PBEsol ΔSCF on r²SCAN+rVV10 geometries run on hydroxyl-terminated α-Al₂O₃(0001) at a bridging OH coverage of 15.3 nm⁻², Ga atom (bonded to C, and to O of the surface) of intact adsorbed GaMe, adsorbed at a surface density of 0.73 × 10¹⁴ per cm² (remark: its lab check passed, but had no case like this; its calibration, in a metal, may not carry over) finished: Ga 2p3/2 BE (vs. E_vac of the adsorbate-free surface, one-point calibration to experiment) = 1121.49 eV
DFT (PBEsol) run on anatase-phase TiO₂ with 2 Al substituted for Ti and 1 O atom removed in a cell of 8 formula units, lowest arrangement found, (101) film at +2% biaxial strain, space group P-1, the ideal anatase cell's axes (remark: the same calculation in PBEsol on the r2SCAN+rVV10 structure missed its lab check; for one orientation of the dopants) finished: optical dielectric constant along the a axis = 5.48, high-frequency dielectric constant along b = 5.36, high-frequency dielectric constant along c = 5.44
DFT (r2SCAN) run on InGaZnO₄ quenched into the amorphous state at 270 K ps⁻¹, O atom (bonded to 1 In and 3 Zn; 3.26 Å from the defect) at an O vacancy (charge +2; the missing O was bonded to 2 In and 1 Ga; nearest metals In at 2.6 Å, In at 2.6 Å, Zn at 2.8 Å, In at 2.9 Å and Ga at 3.1 Å) (remark: such values missed their lab check; a learned potential made the glass) finished: ¹⁷O quadrupole coupling C_Q (eQV_zz/h) = 1.81 MHz, asymmetry parameter of the nuclear quadrupole interaction = 0.40
transition-state theory on ωB97M-V//PBE0-D3(BJ) run on gas-phase reaction Ga(NHMe)3 → GaH(NHMe)2 + HN=CH2 (remark: not checked against measurements) finished: log10 of the high-pressure-limit rate constant in s⁻¹ at 200 °C = -9.8, log10 of the high-pressure-limit rate constant in s⁻¹ at 300 °C = -5.8, log10 of the high-pressure-limit rate constant in s⁻¹ at 400 °C = -3.0
DFT (r2SCAN) run on Σ7 (21-30)[0001] symmetric tilt grain boundary in hcp Ti (remark: a lower structure may exist; may depend on the cell's size) finished: minimum Ti–Ti separation = 2.61 angstrom
rev-vdW-DF2 on r²SCAN+rVV10 geometries run on carbon-doped oxide (SiCOH) with two CH3 for every three Si (amorphous Si₂₇C₁₈O₄₅H₅₄ model), reaction Si-O + H2 → Si-H + H-O of one molecule with one Si-O bond, for a single site chosen for its low-energy product, bond length 1.63 Å, the Si under attack bound to 3 O and 1 C and the departing O to 2 Si at 140° to that bond (remark: not checked against measurements; the glass is a bond-switching model) finished: pre-reaction complex (PRC) formation energy from the free gas molecule and the empty glass host = -0.12 eV
transition-state theory on optB88-vdW//r²SCAN+rVV10 (no better than guessing on published processes) run on clean (110) surface of tungsten in comparison with amorphous TiO₂ bearing 4.1 OH per square nanometer, initial uptake of tetrakis(dimethylamido)hafnium after the inhibitor 3-hexyne (100 Pa; a layer with a one-molecule gap in each cell wherever it stays), precursor partial pressure 10 Pa (remark: r2SCAN+rVV10 missed its lab check on sticking probabilities; first steps on ideal surfaces, not a film's selectivity; one patch of a glass that a learned potential made; this approach missed its lab check on selectivity; uptake on TiO2 is rough; uptake on W(110) is rough) finished: log10 of the relative uptake rate on W(110) versus TiO₂ at 150 °C = -7.8, log10 of the relative uptake rate on W(110) versus TiO₂ at 250 °C = -8.4, log10 of the relative uptake rate on W(110) versus TiO₂ at 350 °C = -8.7
r²SCAN-D4//ωB97X-D3(BJ) run on cleavage of the FeCl₂(CO)₂–CO bond in gas-phase FeCl₂(CO)₃ (remark: not checked against measurements; a ground state's spin is unsure) finished: BDE(0 K) = 0.12 eV
r²SCAN + T-matrix and Boltzmann transport run on 3C-SiC (F-43m), Hf on Si's site, neutral, 1e20 defects/cm³ (remark: this method missed its lab check) finished: drop in κ_lat at T = 300 K = 66 %, defect-induced thermal resistivity at 300 K = 3.9 m K/kW
HSE06 on r²SCAN geometries run on non-crystalline In–Ga–Zn oxide with [In]:[Ga]:[Zn] = 5:1:6, O atom (bonded to 2 In, 1 Ga and 1 Zn at 2.08 to 2.14 Å), pristine, quenched model 4 (remark: such values missed their lab check; a learned potential made the glass) finished: ¹⁷O quadrupole coupling C_Q (eQV_zz/h) = -2.83 MHz
transition-state theory on ωB97M-V//r²SCAN+rVV10 run on amorphous HfO₂ with 6.7 OH/nm², reaction O-H* + Ru(tmm)(CO)3 → O-Ru(CO)3(tmm·H)* (Ru(tmm)(CO)3 = tricarbonyl(trimethylenemethane)ruthenium) at a full inhibitor layer of acetic acid (bound by AcOH + OH* → C2H3O2* + H2O; 6.7 per nm²), less one molecule per cell,, at a gas pressure of 10 Pa, in a 1.19 nm² simulation cell (remark: not checked against measurements; a surface atom is drawn up, over an unknown barrier; an unconfirmed saddle; one patch of a glass that a learned potential made; with estimated vibrations) finished: log10 k_fwd (k_fwd in s⁻¹, adsorbed reactant) at 250 °C = -3.4
r²SCAN+rVV10 run on tetragonal (P42/nmc) HfO2 with Al on 12.5% of the cation sites, Ce on 6.25% of the cation sites and compensating vacancies on 3.12% of the O sites, stress-free, one quasi-random Hf26Al4Ce2O62 cell (remark: not checked against measurements; the tetragonal cell is distorted, and is tetragonal only on average) finished: bulk modulus K (VRH) = 180 GPa, isotropic aggregate shear modulus, (G_V + G_R)/2 = 73 GPa
hybrid DFT (HSE06) run on magnesium monoxide, aluminum interstitial, lowest-energy structure on the migration pathway (remark: not checked against measurements) finished: isotropic elastic dipole in charge state +3 with the Fermi level at the VBM (positive for lattice expansion) = 28.6 eV
RPBE ΔSCF on r²SCAN+rVV10 geometries run on (2×2)-O_fcc/Ir(111) at θ_O = 0.25, N atom (bonded to 3 H, and to Ir of the surface) of intact adsorbed NH3, adsorbed at a surface density of 0.98 × 10¹⁴ per cm² finished: N 1s core-electron binding energy (CEBE) from E_F on a scale anchored to one measured line = 400.26 eV
optB88-vdW//rev-vdW-DF2 run on Al(N(CH3)2)(CH3) adsorbed on Al-terminated Al3Ta(110) (remark: the same calculation in rev-vdW-DF2 missed its lab check) finished: formation energy referenced to solid Al and gas-phase CH₄, NH₃ and H₂ = 0.54 eV
DFT (LDA) run on Ca-substituted wurtzite ZnO (8.33% cation-site substitution), fully relaxed, single Zn₄₄Ca₄O₄₈ SQS (remark: not checked against measurements) finished: thickness-extensional coupling factor squared, k_t² = 10.8 %
DFT (r2SCAN) run on non-crystalline In–Ga–Zn oxide with [In]:[Ga]:[Zn] = 1:4:1, In atom (neighbours O at 2.07, 2.09, 2.12, 2.19 and 2.20 Å; nearest metal Ga at 3.00 Å; 4.5 Å from the defect) at an O vacancy (charge +1; the missing O was bonded to 3 Ga; nearest metals Ga at 1.7 Å, Ga at 2.1 Å, Ga at 2.4 Å, Ga at 3.4 Å and In at 3.6 Å) (remark: a learned potential made the glass; this form is never the stable one in HSE06) finished: s contribution to the local spin moment in the PAW sphere = 0.002 electrons, l = 1 projected spin population in the atom's PAW augmentation sphere = 0.001 electrons, atomic d spin population ρ_d within the PAW radius = 0.001 electrons
LDA on rescaled PBEsol geometries run on aluminium (Fm3̄m), step edge parallel to [010] between (100) terraces, non-reconstructed (701) vicinal slab, 1 ML step height, 14.1 Å terrace width (remark: such dipoles came out smaller than the few measured ones) finished: step dipole per period along the edge (positive values lower the work function) = 0.084 D
harmonic transition-state theory on RPBE//rev-vdW-DF2 run on reaction AlH(CH₃)₂Cl* + RuCl(CO)₃* → Ru(CH₃)Cl(CO)₃* + AlH(CH₃)Cl* on the Al-terminated RuAl(100) surface finished: log10 k_fwd (s⁻¹ per site, unit coverages) at 200 °C = -8.9, log10 k_fwd (s⁻¹ per site, unit coverages) at 300 °C = -5.3, log10 k_fwd (s⁻¹ per site, unit coverages) at 400 °C = -2.8, log10(k_rev/s⁻¹) at 300 °C, per site at unit coverages = -0.8
hybrid DFT (HSE06) run on Mo-substitutional Rh in freestanding ML 2H-MoS₂ (remark: such sites, shapes and spins missed their lab check) finished: total spin moment, charge state +2 = 1 μB, nearest-neighbour Rh–S distance in charge state +2 = 2.33 angstrom, Bader charge of the Rh atom in charge state +2 = 0.35 e, total spin moment, charge state +1 = 0.0 μB, nearest-neighbour Rh–S distance in charge state +1 = 2.31 angstrom, Bader charge of the Rh atom in charge state +1 = 0.35 e
HSE06 (partly with r²SCAN force constants) + T-matrix run on aluminium nitride, substitutional platinum impurity at the aluminum site, defect charge -3, Pt relaxes away from the ideal site (remark: not checked against measurements; the defect's scattering is probably a little low; a weak resonance can come from the cell's size) finished: resonant frequency of phonon–defect scattering = 1.9 THz
r²SCAN ΔSCF run on non-crystalline In–Ga–Zn oxide with [In]:[Ga]:[Zn] = 2:1:1, O atom (neighbours Ga at 1.87 Å (which has 4 O), Zn at 1.96 Å (4 O), In at 2.21 Å (6 O), In at 2.59 Å (6 O)), pristine, quenched model 7 (remark: not checked against measurements; a learned potential made the glass) finished: O 1s XPS binding energy shift vs. the mean over O atoms in the defect-free film = 0.19 eV
r²SCAN + Landauer transport run on O at the Σ11 (113)[1-10] symmetric tilt grain boundary in bcc Mo, interstitial, 3.04 solute atoms per nm² (remark: this method missed its lab check on pure metals' clean boundaries; may not be converged) finished: solute-induced increase in specific grain boundary resistance = 0.22 fΩ m², areal resistance = 1.08 fΩ m², average electron reflection coefficient = 56.8 %, Landauer G/A = 0.5273 ×10¹⁵ S/m²
r²SCAN+rVV10 run on shorted metal-ferroelectric-metal structure of Pca2_1 Hf₀.₅Zr₀.₅O₂(001) with Mo(110) as top and bottom electrodes, 8 cation planes thick, ordered alloy, bcc Mo strained to fit the film, abrupt single-domain model, polarization counted from cubic fluorite, with La in place of all the outermost cations and 1/2 O removed for each outermost cation at its top interface, polarized toward the top interface, planes counted from the interface that the polarization points away from (remark: not checked against measurements) finished: layer-resolved density of states at E_F for cation layer 7 = 0.0094 per eV per cation, layer-resolved density of states at E_F for cation layer 8 = 0.15 per eV per cation
r²SCAN-D4/SMD//B3LYP-D4 with 12 explicit outer waters run on the aqueous equilibrium [TeCl5]⁻ + Cl⁻ ⇌ [TeCl6]²⁻ (remark: the same calculation in ωB97M-V/SMD missed its lab check; the method's mean absolute error on like measurements is 1.9 log units) finished: common logarithm of the equilibrium binding constant at 25 °C = 2.4
optB88-vdW//rev-vdW-DF2 run on cyclo-CH₂CH₂CH₂CH₂CH₂_ads at the W(110) surface (remark: the same calculation in rev-vdW-DF2 missed its lab check) finished: chemisorption or physisorption energy (negative if bound) = -0.64 eV, ΔE_form (ref. CH₄(g) and H₂(g)) = 2.84 eV
HSE06 at r²SCAN's lattice run on cubic diamond (carbon), oxygen–beryllium defect pair (O_C–Be_C), charge state -2, Cs symmetry finished: mean O–C distance (defect O to 2 C neighbours) = 1.417 angstrom, length of the defect's Be-O bond = 1.590 angstrom
PBE0-D3(BJ) on r²SCAN+rVV10 geometries run on amorphous SiBCN with 8 at.% H (Si₂₈B₂₄N₅₄C₈H₁₀ model), one CO2 molecule, min.-energy site, 1 cell, d(center–nearest atom) = 2.62 Å in pristine glass, min. contact d(O···H) = 2.07 Å (remark: not checked against measurements; the glass is a bond-switching model; for the intact gas, which may also react with the glass) finished: energy of solution from the gas phase (negative if energetically favourable) = -0.28 eV
rev-vdW-DF2 on r²SCAN+rVV10 geometries run on one Rh atom on free-standing monolayer 1T-SnS2 with one S vacancy in the upper face (remark: not checked against measurements) finished: barrier to cross the sheet from its most stable binding site = 2.36 eV
LAK run on CaNi2Si2 (I4/mmm) (remark: not checked against measurements) finished: combined area of the spin-up and spin-down Fermi surfaces = 32.2 Å⁻², average Fermi velocity = 5.75 ×10⁵ m/s, Fermi-level DOS per atom = 0.549 states/(eV atom)
DFT (r2SCAN) run on interstitially incorporated Na in amorphous TaC, atom relaxed after insertion at the largest voids, unweighted mean over sites (remark: this method missed its lab check; a learned potential made the glass; the glass settled further at some sites; single hops understate the barrier to diffusion) finished: E_m of the easiest single hop = 2.07 eV, solution energy at the transition state of the lowest-barrier hop (bulk Na reference) = 2.70 eV
LAK ΔSCF on r²SCAN geometries run on amorphous Al₂O₃ sandwiched between TiN(001) electrodes, Al atom (bonded to 6 O at 1.87 to 2.19 Å; 3.9 Å into the amorphous Al2O3 from the electrode's outer plane) in a stack (remark: atoms' shifts narrowly missed their lab check; one small model of the interface; the stack has a lower, rebuilt form; the oxide's binding energies are probably too high) finished: BE(Al 2p) from the Fermi level after calibration against a single measured line = 76.34 eV